N at the Σ9 (111)/(-1-15)[1-10] asymmetric tilt grain boundary in fcc Cu, interstitial, 3.01 solute atoms per nm²
functional: LAK + Landauer transport
remark: the same calculation in r2SCAN missed its lab check on pure metals' clean boundaries; a lower structure may exist; may not be converged
added area-specific resistance vs. the undoped boundary: 0.245 fΩ m²
RA product: 0.391 fΩ m²
1 − T̄ for electrons incident from the (111) grain (T̄ = mean transmission probability): 30.1 %
1 − T̄ for electrons incident from the (-1-15) grain (T̄ = mean transmission probability): 30.8 %
specific Landauer conductance (per unit area): 0.7795 ×10¹⁵ S/m²

alpha-cristobalite SiO2 (101) surface carrying 4.9 × 10¹⁴ single silanols/cm², band of the Si-O stretch of O bonded to Hf and Si (mixed with the Hf-O stretch of O bonded to Hf and Si; one mode per cell) at the reacting site before the step Hf-O-H* + SiH(NMe2)3 → Hf-O-SiH(NMe2)2* + HNMe2 (earlier: HfCl4 binds at O-H and loses Cl as HCl, then H2O replaces the grafted group's Cl with OH, releasing HCl (three times)), supercell cross-section 1.6 nm²
functional: DFT (PBEsol)
remark: not checked against measurements
integrated IR absorption intensity per cell, polarised along the surface normal: 180 km/mol

vanadium-doped SiGe (F-43m) with a dopant concentration of 3.7×10²⁰ atoms/cm³ (1.56% of the silicon replaced), atomically ordered alloy, neutral dopants on a regular lattice, r2SCAN cell of the dopant-free crystal, SOC off
functional: r2SCAN meta-GGA
remark: the same calculation in HSE06 missed its lab check
calculated bandgap shift of the undoped host with the same number of holes and a uniform compensating background: 0.008 eV
hole optical effective mass (undoped host, same hole concentration, jellium background): 0.299 m₀
unscreened plasma frequency ħω_p (undoped host, same hole density, compensating jellium): 1.30 eV

P at a subsurface interstitial site of Al-terminated Al3Ti(110), 1.4 P nm⁻², minimum-energy site for 2.15 Å ≤ depth ≤ 5 Å
functional: rev-vdW-DF2
remark: metastable, as a structure with a displaced host atom lies over 1 eV lower
largest host-lattice atomic displacement u_max: 1.12 Å
energy cost of distorting the host lattice: 2.72 eV

gaseous RuH(CH2CHCH2)2(OH)
functional: ωB97X-D3(BJ)
net dipole moment: 2.86 D

amorphous In-Ga-Zn oxide (In:Ga:Zn = 1:3:6), O atom (of a hydroxyl; neighbours Zn at 2.01 Å (which has 5 O), Ga at 2.06 Å (6 O); H at 0.967 Å; 0.97 Å from the defect) at interstitial H (charge -1; as a hydroxyl; nearest metals Zn at 2.5 Å, Ga at 2.5 Å, Zn at 2.5 Å, Ga at 2.7 Å and Zn at 3.0 Å)
functional: HSE06 on r2SCAN geometries
remark: such values missed their lab check; a learned potential made the glass; metals trap two of the electrons, and in HSE06 such forms are almost never as stable as charge +1; includes a lasting rearrangement of the glass
oxygen-17 quadrupolar coupling C_Q: -6.91 MHz
quadrupolar asymmetry parameter η_Q: 0.82

indium(III) phosphide (InP), nickel dopant on an indium site, minimum-energy configuration at every charge state
functional: HSE06 hybrid DFT
formation energy relative to the unstrained crystal at -1.5% hydrostatic volume strain, defect charge 0: -124 meV
formation energy relative to the unstrained crystal at +1.5% hydrostatic volume strain, defect charge 0: 117 meV
E_f(ε) − E_f(0) for charge state q = 0, biaxial strain ε = -2% in the (001) plane, most favorable orientation: -162 meV
E_f(ε) − E_f(0) for charge state q = 0, biaxial strain ε = +2% in the (001) plane, most favorable orientation: 139 meV
strain-induced shift in formation energy for the lowest-energy defect orientation, uniaxial stress along [110], -1% strain, q = 0: -39 meV
strain-induced shift in formation energy for the lowest-energy defect orientation, uniaxial stress along [110], +1% strain, q = 0: 35 meV

(0001)-oriented wurtzite AlN between short-circuited (110)-oriented TiC electrodes, thickness 8 cation planes, NaCl-type TiC strained to the film, monodomain
functional: spin-polarized r2SCAN+rVV10 on geometries relaxed without spin
remark: the same calculation in HSE06 missed its lab check; an electrode reconstructed; an interface reacted
electron injection barrier at the electrode from which the polarization points away: 2.65 eV
conduction-band offset from the electrode Fermi level (P toward the interface): 2.28 eV
Schottky barrier for holes Φ_Bp (P away from the contact): 2.27 eV
φ_Bp at the interface where P points from the film into the electrode: 2.64 eV

bare TiO2 anatase (101) surface, Hf atom (bonded to 4 Cl, and to 3 O of the surface) of intact adsorbed HfCl4, adsorbate coverage of 0.86 per nm²
functional: r2SCAN ΔSCF on r2SCAN+rVV10 geometries
remark: its lab check passed, but had no case like this; its calibration, in a metal, may not carry over; less sure for a transition metal in a compound
E_B(Hf 4f7/2) (adsorbate-free surface E_vac = 0, calibrated to one experimental line): 22.44 eV

GeAsSe in Pnna, chlorine at an interstitial site
functional: r2SCAN+rVV10
remark: the spin is unsure; a lower state may be missing; this charge state isn't settled
on-site magnetic moment of Cl in the 0 charge state, integrated over the PAW sphere: 0.29 Bohr magnetons

Ge dangling bond back-bonded to three Ge atoms near the HfO2/Ge(001) interface, 0.7 Å into the Ge from interface 2, the lower (001) face of Ge against HfO2, total charge +1, reaction: Ge-H → bare Ge + H in a nearby bond
functional: HISS + transition-state theory with a kT/h prefactor
remark: one path at one site in one model; an end point may not be fully relaxed; a carrier stays in the bands, so the reacting atoms have another charge; not checked against measurements
log10 of the ZPE-corrected forward rate constant in s⁻¹ at 125 °C: -10.6
log10 of the ZPE-corrected forward rate constant in s⁻¹ at 400 °C: -0.8

In2O3(111) (bixbyite, Ia-3, fluorinated surface, 3.4 F/nm²), ligand transfer F* + AlCl(CH3)2 → CH3* + AlFCl(CH3), which hands CH3 to a top In atom (originally bonded to 3 O and 3 F; already with 2 CH3 in place of as many F; already 2.7 Å from its original site), 1.78 nm^2 surface supercell
functional: ωB97M-V//r2SCAN+rVV10
remark: r2SCAN+rVV10 missed its lab check on barriers; the barrier may be largely the molecule's release from another site
TS energy relative to separated reactants: -0.94 eV